Compound  Space group  System  Functional  Remark  Result
2H-tungsten diselenide  -  F_Se  r2SCAN+rVV10 with HSE06 band edges  such peaks were too low in GaN; this method missed its lab check on levels  luminescence peak if a centre of charge 0 captures a hole radiatively 0.43 eV
α-GeTe  R3m  Fe on Ge's site  r2SCAN+rVV10 with HSE06 band edges  such peaks were too low in GaN; this method missed its lab check on levels  luminescence peak if a centre of charge -1 captures a hole radiatively 0.44 eV
polar orthorhombic zirconia  -  C_i  r2SCAN with HSE06 band edges  a lower state may be missing; such peaks were too low in GaN  luminescence peak if a centre of charge +3 captures a hole radiatively 1.05 eV
2H-tungsten disulfide  P63/mmc  K_W  r2SCAN+rVV10 with HSE06 band edges  not converged with the cell's size; a lower state may be missing; such peaks were too low in GaN  luminescence peak if a centre of charge -2 captures a hole radiatively 0.79 eV
argutite (germanium dioxide)  -  C_O  r2SCAN with HSE06 band edges  such peaks were too low in GaN  luminescence peak if a centre of charge -1 captures a hole radiatively 1.36 eV
indium phosphide (InP)  -  Ru_In  r2SCAN+rVV10 with HSE06 band edges  such peaks were too low in GaN  luminescence peak if a centre of charge 0 captures a hole radiatively 0.71 eV
GeSi3  P-4m2  interstitial Mn, an ordered alloy  r2SCAN with HSE06 band edges  a lower state may be missing; a charge may not be stable; such peaks were too low in GaN; this method missed its lab check on levels  emission peak energy for radiative electron capture in charge state +2 0.62 eV
wurtzite cadmium selenide  -  Ta_Cd  r2SCAN+rVV10 with HSE06 band edges  an unsure finite-size correction; such peaks were too low in GaN  emission peak energy for radiative electron capture in charge state +3 0.67 eV